1. cubic Al (No. 225), step along [010] on the (100) surface, vicinal model: unreconstructed (301), single-height steps, terrace width = 6.0 Å: GGA-PBEsol (remark: the same calculation in r2SCAN+rVV10 missed its lab check) ledge formation energy per edge repeat unit 240 meV, formation energy per unit length of step edge 59.8 meV/Å
2. Ta (Im-3m), step along [1-10] on the (110) surface, unreconstructed, one layer high, from the vicinal (5 5 -2) surface with terraces 8.2 Å wide: LDA on rescaled PBEsol geometries (remark: the same calculation in r2SCAN+rVV10 missed its lab check) ledge formation energy per edge repeat unit 922 meV, formation energy per unit length of step edge 200.1 meV/Å
3. cubic RuAl (No. 221), step along [011] on the Al-ended (100) surface, unreconstructed, stoichiometric single-layer step, from vicinal (5 -1 1) with terrace width 10.5 Å, most stable edge termination in PBEsol at midpoint chemical potentials, its lowest-coordinated atom being 6-fold coordinated Al: r2SCAN+rVV10 on rescaled PBEsol geometries (remark: this method missed its lab check) ledge formation energy per edge repeat unit 1461 meV, formation energy per unit length of step edge 346.7 meV/Å
4. cubic Mo (No. 229), step along [1-10] on the (110) surface, vicinal model: unreconstructed (5 5 -2), single-height steps, terrace width = 7.8 Å: LDA on rescaled PBEsol geometries (remark: the same calculation in r2SCAN+rVV10 missed its lab check) ledge formation energy per edge repeat unit 803 meV, formation energy per unit length of step edge 182.5 meV/Å
5. cubic W (No. 229), step along [001] on the (110) surface, vicinal model: unreconstructed (210), single-height steps, terrace width = 6.7 Å: LDA on rescaled PBEsol geometries (remark: the same calculation in r2SCAN+rVV10 missed its lab check) ledge formation energy per edge repeat unit 953 meV, formation energy per unit length of step edge 303.2 meV/Å
6. cubic Ir (No. 225), B step (close-packed, with a triangular microfacet) on the (111) surface, vicinal model: unreconstructed (553), single-height steps, terrace width = 10.2 Å: r2SCAN+rVV10 on rescaled PBEsol geometries (remark: this method missed its lab check) ledge formation energy per edge repeat unit 648 meV, formation energy per unit length of step edge 238.0 meV/Å
7. NiAl (Pm-3m), step along [011] on the Al-ended (100) surface, unreconstructed, one layer high, from the vicinal (5 -1 1) surface with terraces 10.1 Å wide, lowest-energy edge termination in PBEsol at midway chemical potentials, whose least coordinated atom is Al with 7 neighbours, with 1 fewer Al atom per period than the crystal and its terraces would have: LDA on rescaled PBEsol geometries (remark: the same calculation in r2SCAN+rVV10 missed its lab check) step energy per repeat unit at the midpoint of the pure-element chemical potential limits 428 meV, step line energy at the midpoint of the chemical potential range bounded by the pure elements 106.8 meV/Å, step formation energy per period in the Ni-rich limit (μ_Ni of pure Ni) -281 meV, step formation energy per period in the Al-rich limit (μ_Al of pure Al) 1138 meV
8. cubic Cu (No. 225), A step (close-packed, with a square microfacet) on the (111) surface, vicinal model: unreconstructed (557), single-height steps, terrace width = 12.4 Å: r2SCAN+rVV10 on rescaled PBEsol geometries (remark: this method missed its lab check) ledge formation energy per edge repeat unit 330 meV, formation energy per unit length of step edge 130.8 meV/Å